Computed values

PBEsol predicts that the band of the symmetric Ru-Si stretch of SiH bonded to three Ru (one mode per cell) at the reacting site after the step SiH3(NiPr2) → SiH3* + NiPr2* on bare ruthenium (0001) substrate (1.0 nm² surface cell) (remark: the product may have lower forms) has an average length of the bonds undergoing the stretching vibration of 2.336 angstrom.
LDA on r²SCAN+rVV10 geometries predicts that a wurtzite Al$_{0.67}$Sc$_{0.33}$N(0001) film sandwiched between two Mo(110) electrodes under short-circuit boundary conditions (8 cation planes thick, ordered alloy with zigzag chains of the rarer cation, bcc Mo strained to fit the film, abrupt single-domain model, with Nb in place of the metal of the electrode's first plane at its top interface) (remark: not checked against measurements; such voltages were far off in lab checks, mostly with the wrong sign) has a built-in bias from the top-minus-bottom electron barrier difference at zero electric displacement of -0.20 V.